We ran LAK on lead zirconium tin oxide (Pb$_{2}$ZrSnO$_{6}$) (space group Amm2) (remark: doubtful: it includes the strain energy of another functional's geometry) and found that its formation energy is -2.3 eV/atom.

Experimentally, Zr5Si3 (P63/mcm) has a formation enthalpy of -614.2 kJ/mol (hexagonal). When D88 Zr$_{5}$Si$_{3}$ is calculated with PET-OMat-S (machine-learned potential), the formation energy is -0.8 eV/atom.

When Al$_{2}$B$_{2}$N$_{3}$P (space group Pmm2) is calculated with rev-vdW-DF2, the formation energy is -0.3 eV/atom.

When Mg4H7F (space group Amm2) is calculated with GGA-PBEsol, the formation energy is -0.6 eV/atom.

We ran PET-OMat-S (machine-learned potential) on rubidium potassium platinum iodide (RbKPtI$_{6}$) (space group F-43m) and found that its formation energy is -0.9 eV/atom.

When barium aluminum hafnium oxide (BaAl$_{2}$HfO$_{6}$) (space group P4/mmm) is calculated with GGA-PBE, the formation energy is -2.8 eV/atom.

Measurements on WSi2 (I4/mmm) find a formation enthalpy of -22.168 kcal/mol (298 K). When hexagonal WSi$_{2}$ (space group P6$_{2}$22) is calculated with r²SCAN, the formation energy is -0.2 eV/atom.

When SnGe$_{4}$Se$_{5}$ (space group Cm) is calculated with TPSS (remark: doubtful: it includes the strain energy of another functional's geometry), the formation energy is -0.3 eV/atom.

Experiment gives V2O5 (Pmmn) a formation enthalpy of -373 kcal/mol (298 K). When vanadium oxide (V$_{2}$O$_{5}$) (space group Cmmm) is calculated with GGA-PBE, the formation energy is -2.1 eV/atom.

When Sc6GaN7 (space group C2/m) is calculated with GGA-PBEsol, the formation energy is -1.8 eV/atom.

When BaSrTi2O6 (space group Cm) is calculated with r²SCAN (remark: doubtful: it includes the strain energy of another functional's geometry), the formation energy is -3.5 eV/atom.

In the lab, TiN (Fm-3m) shows a formation enthalpy of -338 kJ/mol (cubic, 298 K). When titanium nitride (TiN) is calculated with GGA-PBE, the formation energy is -2.0 eV/atom.